| formula | case | theory | remark | A_iso(⁶⁷Zn) [MHz] | principal ⁶⁷Zn HFCC (smallest in magnitude) [MHz] | ⁶⁷Zn hyperfine coupling Ayy (intermediate-magnitude principal value) [MHz] | largest-magnitude principal value of the ⁶⁷Zn hyperfine tensor [MHz] |
|---|---|---|---|---|---|---|---|
| amorphous GaZnO_x (Ga/Zn = 1/5) | Zn atom (neighbours O at 1.87, 1.91, 1.95 and 2.31 Å; nearest metal Zn at 2.59 Å; 4.52 Å from the defect) at an O vacancy holding one H (charge 0; as H on metal; the missing O was bonded to 5 Zn; nearest metals Zn at 2.0 Å, Zn at 2.2 Å, Zn at 2.2 Å, Zn at 2.4 Å and Zn at 2.5 Å) | r2SCAN | not checked against measurements; a learned potential made the glass; it may ionize in a larger cell; the isotropic part lacks core polarization; this form is never the stable one in HSE06 | 22.2 | 21.3 | 21.9 | 23.3 |
| amorphous InZnO_x (In/Zn = 1/2) | Zn atom (neighbours O at 1.92, 1.94 and 1.97 Å; nearest metal Zn at 2.75 Å; 1.89 Å from the defect) at an O vacancy with one H 2.7 Å away (charge 0; as H on metal; the missing O was bonded to 1 In and 3 Zn; the metals nearest to the vacant site are Zn at 1.8 Å, Zn at 1.9 Å, Zn at 1.9 Å, In at 2.6 Å and In at 2.9 Å) | r2SCAN | not checked against measurements; a learned potential made the glass; it may ionize in a larger cell; the isotropic part lacks core polarization; this form is never the stable one in HSE06 | 116 | 106 | 108 | 133 |